Simulation summary

At the r²SCAN+rVV10 level, the reaction Br(g) → Br(surface) on bare Rh(111) following bromine adsorption, 16.1 × 10¹⁴ cm⁻² Br added (0.75 nm² cell) (remark: this method missed its lab check; a rebuilt layer, which a real surface needn't reach; r2SCAN+rVV10's magnetism here may be an artefact) shows a coverage-averaged reaction energy, 0 → this coverage of -2.42 eV. At the RPBE//r²SCAN+rVV10 level, the reaction S(g) → S(surface) on clean p(2×2)-reconstructed Si(100) surface with asymmetric (buckled) dimers after uptake of 6.8 S atoms/nm² (1.18 nm² cell) (remark: r2SCAN+rVV10 missed its lab check on metals; a rebuilt layer, which a real surface needn't reach) shows a coverage-averaged reaction energy, 0 → this coverage of -4.34 eV.